* Ba2PuO3N [No. 71]: DFT-r2SCAN average Bader charge of Ba 1.53 e, average Bader charge of Pu 2.31 e, average Bader charge of O -1.33 e, average Bader charge of N -1.37 e
* LiBaIrF6 [No. 149]: DFT-r2SCAN average Bader charge of Li 0.92 e, average Bader charge of Ba 1.77 e, average Bader charge of Ir 1.72 e, average Bader charge of F -0.73 e
* Ca2Ni4Sb3As [No. 115]: DFT-r2SCAN average Bader charge of Ca 1.42 e, average Bader charge of Ni -0.32 e, average Bader charge of Sb -0.35 e, average Bader charge of As -0.51 e
* Sc2Pt2CuZn [No. 72]: DFT-r2SCAN average Bader charge of Sc 1.68 e, average Bader charge of Pt -1.78 e, average Bader charge of Cu -0.02 e, average Bader charge of Zn 0.23 e
* KAgZnBr4 [No. 11]: r²SCAN+rVV10 average Bader charge of K 0.86 e, average Bader charge of Ag 0.53 e, average Bader charge of Zn 1.01 e, average Bader charge of Br -0.60 e
* Ga7Al3 [No. 2]: DFT-r2SCAN average Bader charge of Ga -0.35 e, average Bader charge of Al 0.81 e
* CaAgTi(PO4)3 [No. 161]: DFT-r2SCAN average Bader charge of Ag 1.44 e, average Bader charge of Ca 1.70 e, average Bader charge of Ti 2.45 e, average Bader charge of P 3.88 e, average Bader charge of O -1.44 e
* WRh3Zn2 [No. 123]: DFT-r2SCAN average Bader charge of W 0.87 e, average Bader charge of Rh -0.57 e, average Bader charge of Zn 0.42 e
* ZrPd5Pt2 [No. 55]: DFT-r2SCAN average Bader charge of Zr 1.89 e, average Bader charge of Pd -0.15 e, average Bader charge of Pt -0.56 e
* Rh8SnSb2 [No. 71]: DFT-r2SCAN average Bader charge of Rh -0.26 e, average Bader charge of Sn 0.90 e, average Bader charge of Sb 0.59 e
* Ti4RhIr3 [I4/mmm]: DFT-r2SCAN average Bader charge of Ti 1.52 e, average Bader charge of Rh -1.15 e, average Bader charge of Ir -1.64 e
* VS4At [No. 2]: r²SCAN+rVV10 average Bader charge of V 1.51 e, average Bader charge of S -0.38 e, average Bader charge of At 0.00 e
* Ca2YNbO6 [No. 12]: DFT-r2SCAN average Bader charge of Ca 1.61 e, average Bader charge of Y 2.21 e, average Bader charge of Nb 2.88 e, average Bader charge of O -1.38 e
* Sr3LaY3Te8 [No. 166]: r²SCAN+rVV10 average Bader charge of Sr 1.43 e, average Bader charge of La 1.66 e, average Bader charge of Y 1.78 e, average Bader charge of Te -1.41 e
* CaMg2In [No. 216]: DFT-r2SCAN average Bader charge of Ca 1.21 e, average Bader charge of Mg 0.60 e, average Bader charge of In -2.42 e
* Ca4AlP [No. 13]: DFT-r2SCAN average Bader charge of Ca 1.32 e, average Bader charge of Al -3.03 e, average Bader charge of P -2.26 e
* BaIrV2O8 [No. 147]: DFT-r2SCAN average Bader charge of Ba 1.68 e, average Bader charge of Ir 2.01 e, average Bader charge of V 2.23 e, average Bader charge of O -1.02 e
* BaCaPdAl [R3m]: r²SCAN+rVV10 average Bader charge of Ba 0.86 e, average Bader charge of Ca 0.94 e, average Bader charge of Pd -2.49 e, average Bader charge of Al 0.68 e
* La2RhPt3Ga4 [No. 115]: DFT-r2SCAN average Bader charge of La 1.66 e, average Bader charge of Rh -0.68 e, average Bader charge of Pt -1.41 e, average Bader charge of Ga 0.39 e
* Sc5Co2Bi [No. 140]: DFT-r2SCAN average Bader charge of Sc 1.32 e, average Bader charge of Co -2.27 e, average Bader charge of Bi -2.06 e
* Sc4SnBiN2 [No. 187]: DFT-r2SCAN average Bader charge of Sc 1.57 e, average Bader charge of Sn -1.15 e, average Bader charge of Bi -1.00 e, average Bader charge of N -2.07 e
* Ta4NiPt [No. 124]: DFT-r2SCAN average Bader charge of Ta 0.78 e, average Bader charge of Ni -1.41 e, average Bader charge of Pt -1.70 e
* CoNiRh2 [No. 123]: DFT-r2SCAN average Bader charge of Co 0.45 e, average Bader charge of Ni 0.13 e, average Bader charge of Rh -0.29 e
* V3PdPt12 [P4/mmm]: DFT-r2SCAN average Bader charge of V 1.42 e, average Bader charge of Pd 0.12 e, average Bader charge of Pt -0.37 e
* ZnHf4N3 [No. 194]: DFT-r2SCAN average Bader charge of Zn -1.08 e, average Bader charge of Hf 1.78 e, average Bader charge of N -2.01 e
* V12AlGe3 [No. 47]: DFT-r2SCAN average Bader charge of V 0.38 e, average Bader charge of Al -0.34 e, average Bader charge of Ge -1.42 e
* HfTiSb [No. 129]: DFT-r2SCAN average Bader charge of Hf 1.18 e, average Bader charge of Ti 0.74 e, average Bader charge of Sb -1.92 e
* C8H8Br2Pt [No. 14]: r²SCAN+rVV10 average Bader charge of Pt 0.51 e, average Bader charge of C -0.06 e, average Bader charge of H 0.10 e, average Bader charge of Br -0.42 e
* Cs2SbH [No. 62]: r²SCAN+rVV10 average Bader charge of Cs 0.72 e, average Bader charge of Sb -1.00 e, average Bader charge of H -0.44 e
* manganese metal [No. 63]: DFT-r2SCAN average Bader charge of Mn 0.00 e
* vanadia [No. 9]: DFT-r2SCAN average Bader charge of V 2.33 e, average Bader charge of O -0.93 e
* MgMn4O8 [R-3m]: r²SCAN+U average Bader charge of Mg 1.76 e, average Bader charge of Mn 1.87 e, average Bader charge of O -1.16 e